Computed values

At the r²SCAN level, Na$_3$PO$_4$ (No. 62) shows a static dielectric constant of 8. According to GGA-PBEsol, the Zr-Ga compound ZrGa$_2$ (No. 74) has a formation energy of -0.6 eV/atom. As measured, BiPO4 (P3121) has a density of 5.534 g/cm³ (ximengite, X-ray). According to r²SCAN, hexagonal BiPO$_4$ (No. 152) has a density of 5.51 g/cm³, an energy above competing phases of 10 meV/atom and a cohesive energy of 4.92 eV/atom. Measurements on BN (phase not stated) find an electronic permittivity of 4.5 (optical dielectric constant). According to r²SCAN with independent particles and HSE06's gap, 3R-BN (gap: HSE06, wavelength: 589, thickness: 500) has an electronic permittivity by independent particles of 3.59.